| compound | symmetry | case | functional | remark | top zone-centre optical mode [cm^-1] |
|---|---|---|---|---|---|
| HfZrIn | P4/nmm | -3.6% biaxial strain in the (110) plane | DFT (r2SCAN) | without LO-TO splitting | 220 |